Computed values

According to r2SCAN, the point defect Zr_B in zinc-blende boron phosphide has a d_min(Zr–P), q = +1 of 2.28 Å, a displacement of Zr from the lattice site in charge state +1 of 0.88 Å, a d_min(Zr–P), q = 0 of 2.33 Å and a displacement of Zr from the lattice site in charge state 0 of 0.86 Å.